DFT results

[PBEsol] cubic Ta (Im-3m), randomly distributed substitutional Br on Ta sites, 3.0 per 100 lattice sites: shortest Br–Br distance = 3.33 Å, minimum interatomic distance r_min for Br-Ta pairs = 2.64 Å, shortest Ta–Ta distance = 2.73 Å